{"formula": "monoclinic ZrO2(010) slab", "sg": "P2_1/c", "case": "t_film = 10.5 Å", "xc": "LDA", "ionization potential [eV]": 4.0}
{"formula": "Rb4HCl3", "sg": "P4/mmm", "case": "(110) surface, 16.2 Å film", "xc": "PBE+D3", "ionization potential [eV]": 3.9}
{"formula": "PbI2", "sg": "P42/mnm", "case": "(001) surface, 4.7 Å film", "xc": "PBEsol", "ionization potential [eV]": 6.1}
{"formula": "Bi2Sb2Se3Te3", "case": "freestanding sheet", "xc": "WC", "remark": "doubtful", "ionization potential [eV]": 5.6}
{"formula": "Li3AgCl3Br(100) slab", "sg": "I4mm", "case": "t_film = 5.2 Å", "xc": "PBE", "ionization potential [eV]": 6.4}
{"formula": "MoSTe", "sg": "R3m", "case": "freestanding sheet, 1L", "xc": "HSE06@PBE", "remark": "doubtful", "ionization potential [eV]": 6.1}
{"formula": "GaAlN2(11-20) slab", "sg": "P3m1", "case": "t_film = 9.4 Å", "xc": "HSE06@PBE", "ionization potential [eV]": 6.7}
{"formula": "AlBN2(11-20) slab", "sg": "P3m1", "case": "t_film = 7.1 Å", "xc": "r²SCAN", "ionization potential [eV]": 5.1}
{"formula": "MgZnO2(110) slab", "sg": "P4/mmm", "case": "t_film = 8.6 Å", "xc": "HSE06", "ionization potential [eV]": 5.6}
{"formula": "MgSiO3(001) slab", "sg": "C2/m", "case": "t_film = 11.1 Å", "xc": "PBE", "ionization potential [eV]": 6.1}
{"formula": "WMoSe2STe", "case": "freestanding sheet", "xc": "r²SCAN", "remark": "doubtful", "ionization potential [eV]": 5.8}
{"formula": "α-LiAlO2(11-20) slab", "case": "t_film = 7.0 Å", "xc": "PBEsol", "ionization potential [eV]": 5.7}
{"formula": "Bi2SSeTe", "sg": "R3m", "case": "sheet, 1 layer", "xc": "HSE06@PBE", "remark": "doubtful", "ionization potential [eV]": 6.3}
{"formula": "t-Te(0001) slab", "case": "t_film = 5.9 Å", "xc": "HSEsol", "ionization potential [eV]": 6.0, "experiment": "Te (P3121): ionisation energy = 4.9 eV (sum of gap and electron affinity)"}
{"formula": "PbZnO2", "sg": "P4mm", "case": "freestanding sheet, 4 monolayers", "xc": "HSE06", "remark": "doubtful", "ionization potential [eV]": 4.9}
{"formula": "InGaSSe", "sg": "Cm", "case": "freestanding sheet, 1L", "xc": "vdW-DF2", "remark": "doubtful", "ionization potential [eV]": 6.2}